Calculations on Au2YCa [Fm-3m, #225] with r2SCAN, from the optical spectrum yield a conduction-electron plasma energy of 6.19 eV.

Calculations on Au3CaP2 [P6_3/mmc, #194] with r2SCAN+rVV10, from the optical spectrum yield a conduction-electron plasma energy of 3.98 eV.

Calculations on Al2CuLi [P-3m1, #164] with r2SCAN, from the optical spectrum yield a conduction-electron plasma energy of 6.73 eV.

With r2SCAN, from the optical spectrum, we obtain for Th2C [Fd-3m, #227] a conduction-electron plasma energy of 3.48 eV.

With r2SCAN, from the optical spectrum, we obtain for NbTiS6 [Pm, #6] a conduction-electron plasma energy of 3.40 eV.

Calculations on Li3Ge [Fm-3m, #225] (wavelength: 555, thickness: 10) with PBEsol, from the optical spectrum yield a conduction-electron plasma energy of 5.96 eV.

With r2SCAN, from the optical spectrum, we obtain for ZnYSb [P6_3/mmc, #194] a conduction-electron plasma energy of 3.06 eV.

With r2SCAN, from the optical spectrum, we obtain for ReHf [Fd-3m, #227] a conduction-electron plasma energy of 6.95 eV.

With r2SCAN, from the optical spectrum, we obtain for Au7Rb3 [Cmmm, #65] a conduction-electron plasma energy of 3.40 eV.

Calculations on CaBC7 [P-6m2, #187] (wavelength: 633, thickness: 10) with PBEsol, from the optical spectrum yield a conduction-electron plasma energy of 3.97 eV.

With r2SCAN+rVV10, from the optical spectrum, we obtain for Mo2Si3 [I4/mmm, #139] a conduction-electron plasma energy of 5.12 eV.

Calculations on Rh2RbH7 [Cmmm, #65] with r2SCAN+rVV10, from the optical spectrum yield a conduction-electron plasma energy of 4.20 eV.

With r2SCAN, from the optical spectrum, we obtain for Al2Pd2Ba [I4/mmm, #139] a conduction-electron plasma energy of 5.34 eV.

With PBEsol, from the optical spectrum, we obtain for BeTa2Si [Amm2, #38] (wavelength: 633, thickness: 10) a conduction-electron plasma energy of 3.93 eV.

With r2SCAN, from the optical spectrum, we obtain for CdCu2Zr [Fm-3m, #225] a conduction-electron plasma energy of 4.33 eV.

With r2SCAN, from the optical spectrum, we obtain for ReMoB [Fmmm, #69] a conduction-electron plasma energy of 6.23 eV.

Calculations on PdCaSr3 [Pm-3m, #221] with r2SCAN, from the optical spectrum yield a conduction-electron plasma energy of 3.03 eV.

With r2SCAN, from the optical spectrum, we obtain for CoVB3 [Cmcm, #63] a conduction-electron plasma energy of 3.60 eV.

With r2SCAN+rVV10, from the optical spectrum, we obtain for Cu4BaKAs4 [Cmmm, #65] a conduction-electron plasma energy of 3.32 eV.

Calculations on Bi4PbHg3Li2 [Pmmm, #47] with r2SCAN+rVV10, from the optical spectrum yield a conduction-electron plasma energy of 7.37 eV.

Calculations on TlRb2Po6 [Immm, #71] with r2SCAN+rVV10, from the optical spectrum yield a conduction-electron plasma energy of 5.95 eV.

Calculations on InMg3 [P6_3/mmc, #194] with r2SCAN, from the optical spectrum yield a conduction-electron plasma energy of 6.91 eV.

Calculations on YTe2 [P4/nmm] with r2SCAN, from the optical spectrum yield a conduction-electron plasma energy of 5.03 eV.

Calculations on Li3AsI [P6_3/mmc, #194] with r2SCAN+rVV10, from the optical spectrum yield a conduction-electron plasma energy of 2.78 eV.